First-principles data

Task: estimate the HSE06 with spin-orbit coupling where it matters, at 300 K result for ZnSiAsP in I2_12_12_1, #24.
Answer: density of states effective mass of holes calculated with the HSE06 hybrid functional 0.48 mₑ

Q: What does r²SCAN+rVV10 give for the (110) surface of GaSb2Te in P4/mmm?
A: The surface energy γ is 0.4 J m⁻².

Task: estimate the DFT (r2SCAN) result for LiAgO in I4/mmm, #139.
Answer: ΔEf -1.1 eV/atom

Task: estimate the r²SCAN+rVV10 result for MgCdTe2 in P-4m2, #115.
Answer: r2SCAN phonon thermal conductivity in the a direction at room temperature from Boltzmann transport theory 5.51 W/m-K, κ_lat,b (300 K, BTE, r2SCAN) 5.51 W/m-K, c-axis lattice thermal conductivity at room temperature from the Boltzmann transport equation with r2SCAN 4.85 W/m-K, κ-weighted median phonon MFP (r2SCAN, BTE, 300 K) 110.6 nm, isotopically pure average lattice thermal conductivity at room temperature (r2SCAN, BTE) 5.40 W/m-K and 4ph scattering rate Γ_4ph normalised by the total rate for heat-carrying modes at room temperature (BTE with r2SCAN force constants) 24.0 %